Simulation summary

| compound | space group | system | method | relaxation volume difference ΔΩ_rel (pair minus sum of isolated defects) [Å^3] | maximum displacement d_max of the host atoms [Å] | QTAIM atomic charge q(Cu) [e] | closest Cu-Mo contact [Å] | off-centre shift of copper relative to its lattice site [Å] | QTAIM atomic charge q(F) [e] |
|---|---|---|---|---|---|---|---|---|---|
| Mo | Im-3m | Cu-F pair (Cu on Mo's site and F off-centre on a vacant Mo site), 108-site supercell, 3.72 Å apart, on lattice sites 4.46 Å apart, sharing 3 host neighbours, F beside 5 Mo | r2SCAN meta-GGA | 0.1 | 0.10 | -0.38 | 2.74 | 0.02 | -0.79 |